1. clean W(110), HfCl4 adsorbed on a full inhibitor layer of phenylphosphonic acid (bound by PhPO3H2 → PC6H6O3* + ½ H2; 2.0 per nm²), less one molecule per cell,, 1.48 nm² cell, gas at 10 Pa: transition-state theory on r²SCAN+rVV10 (remark: not checked against measurements; with estimated vibrations) log10 θeq of the intact molecule at 250 °C, neglecting reactions 0.0
2. clean Cu(111), reaction Ru(chd)(CO)3 → Ru(CO)3* + chd* (Ru(chd)(CO)3 = tricarbonyl(1,3-cyclohexadiene)ruthenium) at a full inhibitor layer of pyridine (bound by pyridine → C5H4N* + ½ H2; 4.7 per nm²), 1.48 nm² cell, gas at 10 Pa: transition-state theory on optB88-vdW//r²SCAN+rVV10 (remark: not checked against measurements; a surface atom is drawn up, over an unknown barrier; from a constrained structure, not a true saddle; with estimated vibrations) log10 of the forward rate constant from the adsorbed state (s⁻¹) at 250 °C -17.2